formula & space group & functional & remark & mean electron mass [electron masses] \\
\hline
BiCdSbTe & R3m & r2SCAN & doubtful & 0.22 \\